Calculated properties

Ca4As2O (Pnma) by r2SCAN+rVV10 => volume 27.8 Å³/atom
AsP3S6 (P2_1/m) by HSE06+D3 => net magnetic moment 0.00 μB/atom
MgNb3O6 (P-62m) by r2SCAN => density 5.51 g/cm³, cohesive energy 6.51 eV/atom, states at Fermi level 0.177 per eV per atom
V5B6 (I4_1/amd) by r2SCAN => formation energy -0.89 eV/atom
(1 1 4) ZrAl3-type Pd3Tl surface (I4/mmm) by r2SCAN => work function 4.67 eV
MgBeTe2 (I-42d) by r2SCAN+rVV10 => density 4.37 g/cm³, energy above competing phases 38 meV/atom, cohesive energy 3.38 eV/atom
B4O3N2 (Cm) by r2SCAN => volume 9.7 Å³/atom
Ni7FeGe8Te8O48 (P-3) by r2SCAN+U => shear modulus 80 GPa, Young's modulus 205 GPa
BaBr2 (P-3m1) by r2SCAN+rVV10 => shear modulus 5 GPa, Young's modulus 14 GPa
LaIr4Sn3Sb9 (R3) by HSE06 => computed least direct gap 0.79 eV, computed band gap with spin-orbit coupling 0.49 eV
Lu2Ge2O7 (C2/m) by HSE06 => net magnetic moment 0.00 μB/atom
Y2Ti3O9 (Pnma) by HSE06 => computed least direct gap 3.85 eV, computed band gap with spin-orbit coupling 3.85 eV
TlBO2 (R-3) by r2SCAN => net magnetic moment 0.00 μB/atom
Cd2Si2SbAs3 (C2) by r2SCAN+rVV10 => net magnetic moment 0.00 μB/atom
ZrPdZn (P6_3/mmc) by r2SCAN => shear modulus 47 GPa, Young's modulus 127 GPa
Ba2TiGe2O8 (P4bm) by HSE06 => computed least direct gap 5.64 eV
(0 0 1) BiV4O8(AsO4)3 surface (P-4) by r2SCAN+rVV10 (remark: the crystal distorts in a learned potential) => semilocal ionisation energy 8.88 eV, semilocal electron affinity 7.43 eV
(1 1 0) Fe2PN3 surface (Cmc2_1) by r2SCAN => surface energy 1.43 J/m2
LaIr2Ge2 (I4/mmm) by r2SCAN => density 11.86 g/cm³, energy above competing phases 10 meV/atom, cohesive energy 6.05 eV/atom, states at Fermi level 0.31 per eV per atom
Ba32Y15AgO48F16 (Cm) by HSE06 => computed band gap with spin-orbit coupling 2.54 eV
Er6Cu2Al (Immm) by r2SCAN => mean energy of a set of vacancies 1.50 eV
LaP5 (P2_1/m) by r2SCAN => formation energy -0.69 eV/atom
Mg10GeTe12 (P3) by r2SCAN => net magnetic moment 0.00 μB/atom
Nd2Si3O9 (P6_3/mcm) by r2SCAN (remark: 4f moments left out) => net magnetic moment 0.00 μB/atom